Computed values

- K1 Li2 Lu1 Sb2(11-20) surface (P-3m1, no. 164), 11.5 Å thick film: DFT (PBEsol) surface energy 0.55 J m-2
- Ag1 Al2 Cu4 Ni1(11-20) surface (R3m, no. 160), 4.1 Å thick film: hybrid DFT (HSE06) work function Φ 4.40 eV
- I1 N1 Th1 (P4/nmm, no. 129), two-dimensional crystal, 3-layer: rev-vdW-DF2 valence band maximum below the vacuum level 6.10 eV
- Mg1 O7 Si2 Zr1 (C2, no. 5): hybrid DFT (HSE06) calculated largest energy gap near the Fermi level 6.322 eV, calculated energy separation between the highest filled and lowest empty states 6.322 eV
- Ag2 Br2 Cl3 Cs3(100) surface (I4/mmm, no. 139), 5.1 Å thick film: DFT (LDA) valence band maximum below the vacuum level 5.52 eV
- ordered AlP0.8Sb0.2 (C2/m, no. 12): r2SCAN-L density of states within about 0.4 eV of the Fermi energy 0.232 states/eV per atom
- Ag2 Gd1 (I4/mmm, no. 139), Zr_Gd center, substituted fraction x = 1/9: DFT (PBEsol) substitution energy E_sub 0.70 eV
- Pt5 Pu1 (F-43m, no. 216): DFT (PBEsol) (remark: not the ground state) lattice parameter a 7.415 Å
- Sr2PbO4-type Cd2SnO4, Si_O center (5-fold site), substituted fraction x = 1/16: r2SCANh (remark: doubtful: the moment doesn't fit the electron count, so bands are partly filled on this k-mesh) calculated energy separation between the highest filled and lowest empty states 0.000 eV, net spin magnetic moment per cell 1 μ_B, largest local magnetic moment (spin contribution) 0.204 μ_B
- Al1 W5 (C2/m, no. 12): EAM (force field) shear modulus (VRH average) 116.1 GPa, Young's modulus (Voigt–Reuss–Hill average) 298.3 GPa, maximum zone-centre vibrational frequency of the computational cell 320.3 cm⁻¹, ν (Hill average) 0.285, longitudinal wave speed cL in a polycrystal 4.893 km/s, polycrystalline transverse sound velocity 2.683 km/s
- Ba4Mg2AsO5 (P1), middle pair: hybrid DFT (HSE06) calculated largest energy gap near the Fermi level 1.971 eV, calculated energy separation between the highest filled and lowest empty states 1.971 eV
- LiNbO3-type MgSnO3(11-20) surface, 5.3 Å thick film: DFT (LDA) electron affinity 5.05 eV